Simulation summary

Calculations on KBr (space group Pm-3m) with r²SCAN+U ΔSCF, scaled to measurement yield a lowest Eu²⁺ 4f–5d absorption energy of 3.05 eV and an Eem(Eu²⁺, 5d→4f) of 2.93 eV.
With PySCF (B3LYP, small basis), we obtain for Me3SiNHMe at 200 °C a transition-state (TS) energy for the reaction on oxide of 0.60 eV, a ΔE_rxn on oxide of -0.68 eV and a log₁₀ of the coated fraction of the slower-reacting surface of -10.6.
Calculations on Al2TeO6 (space group P42/mnm) with r2SCAN meta-GGA yield a calculated electronic band gap of 3.06 eV.
Calculations on a (010)-oriented Au2PdSm surface (space group Pmmn) with learned potential, on a structure that it relaxed and DFT didn't yield a C adsorption energy from a machine-learned potential (structure relaxed with the same potential) of 4.12 eV, an adsorption energy E_ads of CH3 (structure optimized and energy computed with a machine-learning interatomic potential) of 0.71 eV and a ΔE_ads(C) − ΔE_ads(CH3) (MLIP energies, MLIP-relaxed geometry) of 3.41 eV.
Calculations on a (100)-oriented GaIrBa2 surface (space group Pnma) (a different cut) with r2SCAN meta-GGA yield a surface energy per unit area of 0.35 J m⁻².
Calculations on Cu4La3Ge4 (space group Immm) with r2SCAN meta-GGA yield an average volume per atom of 20.2 Å^3/atom.
With r2SCAN meta-GGA, we obtain for the (01-15) surface of Li2SrIr (space group R-3m) a surface energy per unit area of 0.11 J m⁻².
With r2SCAN meta-GGA, we obtain for a (110)-oriented Pt4PdMg4 surface (space group I4/mmm) a surface energy per unit area of 1.48 J m⁻².
Calculations on NV⁻ in (+2, +2, +2)%-strained diamond with one germanium impurity in the cap position and another in the back position with our DFT code (r²SCAN) yield a photon energy of the ZPL of 1.426 eV, a Huang–Rhys parameter S of 2.17 and a permanent dipole moment change Δμz of 1.92 D.
Calculations on Sn2AgPd (space group P-3m1) with r2SCAN meta-GGA yield an E_f of -0.21 eV/atom.
With r2SCAN meta-GGA, we obtain for Na4SiO4 (space group C2/c) a net magnetization of 0.00 μB/atom.
With r²SCAN+rVV10, we obtain for PtKGe3 (space group I4mm) a density ρ of 7.29 g/cc, a formation energy with respect to competing phases of 16 meV atom⁻¹, a crystal binding energy relative to isolated atoms of 4.15 eV/atom and a DOS at the Fermi level of 0.37 per eV per atom.